At the rev-vdW-DF2 level, the reaction cyclo[C(CH2CH3)CH2CH2CHCH]* → EtCpH* + H* on Rh(211) (EtCpH: 1-ethylcyclopentadiene) shows a C-H bond length in the transition state (breaking bond) of 1.47 angstrom, a magnitude of the TS imaginary frequency with the slab atoms held fixed of 809 1/cm, a q_ads(TS), net Bader charge of -0.03 e and a ZPE(TS) − ZPE(reactant state) of -0.14 eV. According to r2SCAN+rVV10, monoclinic HfO₂ (P21/c) in which aluminum takes 6.25% of the metal sites by successively filling neighboring metal planes normal to the polar phase's c axis and is compensated by vacancies at 1.56% of the oxygen positions (Hf₃₀Al₂O₆₃ supercell, zero stress) has an average Bader charge of Al of 2.58 e, an average Bader charge of Hf of 2.72 e and an average Bader charge of O of -1.38 e.